First-principles data

The band of the antisymmetric deformation of CH3 bonded to In (4 modes per cell) at the reacting site after the step O-H* + InMe3 → O-InMe2* + CH4 on α-cristobalite SiO2(101) surface with 4.9 single silanol groups per nm² (1.6 nm² cell) was studied in DFT-PBEsol (remark: such values missed their lab check in r2SCAN+rVV10; the product may have lower forms), where its harmonic wavenumber (intensity-weighted mean) equals 1378 cm-1.
Within r²SCAN+rVV10, the band of the Si-C stretch of CH3 bonded to Si (mixed with the wag of SiH2 bonded to C and Si; one mode per cell) at the reacting site after the step SiH3CH3(g) → SiH2CH3* + H* (at two bonded surface atoms (bare Si and bare Si)) on otherwise hydrogen-covered silicon (110) face (1.3 nm² cell) (remark: the product may have lower forms) is found to have a harmonic wavenumber of 705 cm-1 and a harmonic wavenumber with D in place of H of 631 cm-1.